Calculated properties

[r²SCAN+rVV10] pristine amorphous HfO₂, (cyclopentadienyl)tris(dimethylamido)hafnium adsorbed, A = 1.19 nm² per cell (remark: crowded by its periodic images; one patch of a glass that a learned potential made): molecular adsorption energy (negative if bound) = -3.19 eV
[optB88-vdW//r²SCAN+rVV10] amorphous SiO2 with 4.1 OH per nm², reaction [C8H17O3P]H* + HfCp(NMe2)3 → [C8H17O3P]Hf(C5H5)(NMe2)2* + HNMe2 (HfCp(NMe2)3 = (cyclopentadienyl)tris(dimethylamido)hafnium) at a full inhibitor layer of octylphosphonic acid (bound by OctPO3H2 + OH* → PC8H18O3* + H2O; 4.1 per nm²), 1.45 nm² cell (remark: not checked against measurements; from a constrained structure, not a true saddle; one patch of a glass that a learned potential made; the slab has a lower form): energy of the transition state with respect to the separated reactants = 3.73 eV, surface reaction barrier starting from the adsorbed state = 4.70 eV
[r²SCAN+rVV10] clean ruthenium (0001) surface, reaction AlHMe2 → AlHMe* + Me* (AlHMe2 = hydridodimethylaluminium), A = 1.01 nm² per cell (remark: not checked against measurements; other bonds change too): ΔE_rxn (separated reactants → adsorbed products, surface annealed) = -3.74 eV
[transition-state theory on rev-vdW-DF2//r²SCAN+rVV10] bare TiN(100), reaction Ru(EtCp)2 → C14H17Ru* + H* (by C-H scission, on the surface's metal atoms; Ru(EtCp)2 = bis(ethylcyclopentadienyl)ruthenium) at a full inhibitor layer of benzaldehyde (bound by benzaldehyde → benzaldehyde*; 2.2 per nm²), 1.78 nm² cell, gas at 10 Pa (remark: not checked against measurements; from a constrained structure, not a true saddle; its electronic state is in doubt; other bonds change too; with estimated vibrations): log10 of the backward rate constant (s⁻¹) at 250 °C = 11.6
[transition-state theory on rev-vdW-DF2//r²SCAN+rVV10] clean tungsten (110) surface, dimethylbis(methylcyclopentadienyl)hafnium adsorbed on a full inhibitor layer of butanethiol (bound by BuSH → C4H9S* + ½ H2; 6.1 per nm²), less one molecule per cell,, 1.48 nm² slab cell, gas phase at 10 Pa (remark: not checked against measurements; the reference layer relaxed to a lower form; with estimated vibrations): lg θeq for molecular adsorption at 250 °C, with no reactions considered = -9.8
[r²SCAN+rVV10] model native oxide of W: a-WO₃, 4.1 OH nm⁻², reaction O-[C6H11]* + HfCl4 → O-HfCl3* + [C6H11]Cl at a full inhibitor layer of 3-hexyne (bound by hexyne + H* → C6H11*; 2.7 per nm²), A = 1.46 nm² per cell (remark: not checked against measurements; one patch of a glass that a learned potential made): ΔE, separated reactants → adsorbed products = -0.07 eV
[rev-vdW-DF2//r²SCAN+rVV10] amorphous Al2O3 with 7.2 OH per nm², reaction [C8H11O2Si]* + Mo(CO)6 → [C8H11O2Si]Mo(CO)5* + CO at a full inhibitor layer of trimethoxy(phenyl)silane (bound by SiPh(OMe)3 + H* → SiC8H11O2* + CH4O; 1.8 per nm²), 1.11 nm² cell (remark: not checked against measurements; one patch of a glass that a learned potential made; the slab has a lower form): energy of the transition state with respect to the separated reactants = 0.89 eV, surface reaction barrier starting from the adsorbed state = 1.34 eV, ΔE, separated reactants → adsorbed products = 0.43 eV, reaction energy from the separated reactants to the separated products = 0.53 eV
[optB88-vdW//r²SCAN+rVV10] clean copper (111) surface, RuO4 adsorbed on a full inhibitor layer of thiophene (bound by thiophene → C4H3S* + ½ H2; 4.7 per nm²), less one molecule per cell,, A = 1.48 nm² per cell (remark: not checked against measurements): molecular adsorption energy (negative if bound) = -2.75 eV